First-principles data

r2SCAN gives the (110) surface of Co5CuGa4 [P4/mmm] (6.0 Å film) (remark: doubtful) a work function Φ of 4.76 eV.
HISS predicts that a sheet of HfVS2Se2 [Pm] (1 layer) (remark: doubtful) has a work function Φ of 6.94 eV.
AM05 gives RhPt4 (0001) [R-3m] (film thickness 11.2 Å) a work function Φ of 5.72 eV.
SCAN+rVV10 gives a Sn substitutional on Sb in a sheet of Bi2Sb2Ga2Te9 (substitution level 1/4) a work function Φ of 5.00 eV.
PBEsol gives RhPd3As8 (0001) [R-3] (film thickness 10.4 Å) (remark: doubtful: the cells may differ in a second way, such as a distortion that only some of them made, so their differences needn't come from the stated change) a work function Φ of 4.80 eV.
HISS gives Sc2Al3Ge2 (100) [C2/m] (film thickness 4.8 Å) a work function Φ of 4.12 eV.
r2SCAN predicts that CaMg3 (10-10) [P63/mmc] (film thickness 11.7 Å) has a work function Φ of 2.92 eV.
HSE06 predicts that Pt3Ag7 (110) [Pmm2] (film thickness 4.6 Å) has a work function Φ of 4.88 eV.
r²SCAN+SOC gives the (100) surface of LaRu2SiAs [I4mm] (8.4 Å film) a work function Φ of 4.01 eV.
AM05 predicts that the (001) surface of Ag2Al [P4/nmm] (12.0 Å film) has a work function Φ of 4.35 eV.
HISS gives PdNi4Cu4 (110) [I4/mmm] (film thickness 10.7 Å) (remark: doubtful) a work function Φ of 4.32 eV.
r2SCAN gives LaYAgZn (110) [P4mm] (film thickness 7.7 Å) a work function Φ of 3.20 eV.